Crystal & Symmetry & System & Functional & Remark & Result \\
\hline
TiPtPd₂ & P4/mmm & - & HSEsol+SOC & without LO-TO splitting & top zone-centre optical mode 226 cm^-1 \\
K₄Ca₂Cd₂BiSb₃ & Fmm2 & - & r2SCAN meta-GGA & - & volume per atom 35.2 Å³ per atom \\
B4PAs2Sb & R3m & +1% biaxial strain in the (11-20) plane & GFN1-xTB (tight binding) & - & lowest zone-center optical phonon frequency (negative if imaginary) 78.50 cm^-1 \\
CuAsTe & P-3m1 & - & HISS+SOC & - & calculated band gap E_g 0.00 eV \\
Ru₃NbN₄ & Pm3̄m & - & DFT (PBEsol) & - & DOS near E_F (about ±0.2 eV) 1.003 states/eV per atom; spin polarisation near the Fermi level -9.59 % \\
SrCaNi₂Zn & Imm2 & - & HSE06 hybrid DFT & without LO-TO splitting & top zone-centre optical mode 206 cm^-1 \\
In₂Ga₃P₃Se₃ & Pmm2 & - & DD-r2SCANH & - & calculated band gap E_g 1.52 eV \\
Fe₆Al₃VSi₂ & Cmmm & uniaxially strained by -0.8% along [001] & DFT (PBEsol) & - & volume per atom 10.9 Å³ per atom \\